Computed values

r2SCAN+rVV10 with HSE06 band edges run on In2AlSb3 (I-4m2), V_Al, at the chemical potential limit most favorable to the defect (remark: further charges may be stable) finished: formation energy (charge +1, Fermi level at VBM) = 1.82 eV, formation energy (charge 0, Fermi level at VBM) = 2.25 eV, formation energy (charge -1, Fermi level at VBM) = 2.48 eV, formation energy (charge -2, Fermi level at VBM) = 2.76 eV, formation energy (charge -3, Fermi level at VBM) = 3.34 eV
r2SCAN+rVV10 with HSE06 band edges run on BeCdSn2As4 (I-4), O on As's site, in the growth that favours it most finished: formation energy (charge +1, Fermi level at VBM) = 3.64 eV, formation energy (charge 0, Fermi level at VBM) = 3.64 eV, formation energy (charge -1, Fermi level at VBM) = 3.84 eV
DFT-r2SCAN run on CaRuO3 (Pnma), (001)-oriented surface, top layer 2 O, then O finished: electron work function = 4.23 eV
DFT-r2SCAN run on Li8TaNb7O24 (R3), (11-20)-oriented surface, top layer a half-occupied layer of O, then a half-occupied layer of O and 2 O finished: averaged surface energy E_surf = 1.23 J m-2, position of filled surface states above the valence band edge = 0.30 eV, mean surface stress (fxx + fyy)/2 (tension positive) = 1.8 N/m
r2SCAN+rVV10 run on AgNTe2 (Cmmm), (001)-oriented surface, top layer N, then Te and, on the other side, top layer Te, then Ag finished: averaged surface energy E_surf = 0.065 J m-2, cleavage energy per unit area = 8.2 meV/Å², mean surface stress (fxx + fyy)/2 (tension positive) = 0.1 N/m
DFT-HSE06 run on alpha-quartz SiO2, As_Si–C_O complex (remark: As_Si–C_O can rearrange into a lower defect) finished: trap level Et − Ev (0/-) = 5.26 eV, trap depth Ec − Et (0/-) = 2.52 eV
r2SCAN+U run on MgVO3 (Cmcm), (111)-oriented surface, top layer O, then O and MgV, from the bulk band edges finished: ionization energy = 5.11 eV
r2SCAN+rVV10 with HSE06 band edges run on BaThBr6 (Pmma), Se_Br, 4i Wyckoff site with reduced coordinates (0.07, 0, 0.86) finished: trap level Et − Ev (3+/+) = 0.35 eV, trap depth Ec − Et (3+/+) = 3.65 eV, trap level Et − Ev (+/0) = 1.24 eV, trap depth Ec − Et (+/0) = 2.75 eV, trap level Et − Ev (0/-) = 1.65 eV, trap depth Ec − Et (0/-) = 2.34 eV